We ran HSE06 hybrid DFT on interstitial H in RhTe6I3 (R-3c) (remark: further charges may be stable) and found that its transition level above valence band (+1/-1) is 1.07 eV and its transition level below conduction band (+1/-1) is 0.36 eV.